First-principles data

Task: estimate the LAK result for WMnAl (I4mm) (on the lattice of CrMnAl).
Answer: calculated band gap 0.0 eV

Task: estimate the HISS result for CdPt<sub>2</sub>Sc (No. 119).
Answer: calculated band gap 0.0 eV